DFT results

Compound	Symmetry	Case	Functional	Remark	Result
La$_2$RhSe	R$\bar{3}$m	-	AM05	-	calculated bandgap 0.00 eV
AsSi$_5$Y$_8$	I$\bar{4}$	neutral V$_\text{Y}$ defect (site 1 of 2), simulation box of 28 atoms	DFT-LDA	-	density of electronic states g(E) within roughly 0.4 eV on either side of the Fermi level 0.459 states/eV per atom
AlGa$_2$Ni$_2$	P$\bar{3}$m1	-	r²SCAN	-	lattice parameter a 4.015 Å; c lattice constant 4.837 Å; crystal density 6.981 g/cc; mean nearest-neighbor separation 2.414 Å; shortest nearest-neighbor distance 2.413 Å
Al$_{16}$Ni$_7$Ti$_6$	Fm$\bar{3}$m	Si$_\text{Al}$ defect (12-fold site), 1 in every 16 substituted	r²SCAN	-	density of electronic states g(E) within roughly 0.4 eV on either side of the Fermi level 0.369 states/eV per atom
BaSr2Zn	C2/m	neutral Ba vacancy, 32-atom cell	r2SCAN+D3(BJ)-ATM	-	density of electronic states g(E) within roughly 0.4 eV on either side of the Fermi level 0.994 states/eV per atom
Al3GaSi2O10	Cm	-	r²SCAN	-	mean bond length at the Al site for 6-fold coordination 1.934 Å; mean bond length at the Ga site for 6-fold coordination 2.000 Å
HfN$_6$Nb$_2$V$_3$	P3m1	neutral Hf$_\text{V}$ defect (site 2 of 3), 48-site supercell, all Δμ = 0 relative to the elemental phases	SevenNet-l3i5 (machine-learned potential)	-	formation enthalpy -1.95 eV
GeIrSe	P$\bar{1}$	neutral V$_\text{Se}$ defect, simulation box of 36 atoms	r²SCAN	-	average outward relaxation of the first-neighbor shell around the defect 0.060 Å; largest atomic shift in the host crystal 0.191 Å
Rh2In2Sn	P4/mbm	Si substituting for Sn, 1 in 6	PET-MAD-S 1.6 (machine-learned potential)	-	energy of substitution -0.43 eV
InLa$_8$Mg$_2$	C2/m	-	GGA-PBEsol	-	density of electronic states g(E) within roughly 0.4 eV on either side of the Fermi level 1.173 states/eV per atom
YS2	P21/c	(001) surface, 15.4 Å film	DFT-LDA	doubtful: it includes the strain energy of another functional's geometry	surface energy per unit area 1.11 J/m2
Ge$_4$Ir$_2$LaSr	Amm2	(010) face, 6.6 Å slab	optB88-vdW	doubtful: it includes the strain energy of another functional's geometry	surface energy per unit area 1.31 J/m2